Formula	System	Functional	Remark	Ni 2p3/2 binding energy shift relative to Ni bonded to 4 C in gas-phase Ni(CO)4 [eV]
hydroxylated monoclinic HfO2(-111), with 2.3 terminal OH and 2.3 bridging OH per nm²	Ni atom (in C3NiO3; bonded to 3 C, and to O of the surface) of the adsorbed product of the step Ni(CO)4 → Ni(CO)3* + CO, coverage 0.76 per nm²	HSE06 ΔSCF on r2SCAN+rVV10 geometries	not checked against measurements; the product may have lower forms; less sure for a transition metal in a compound	-1.95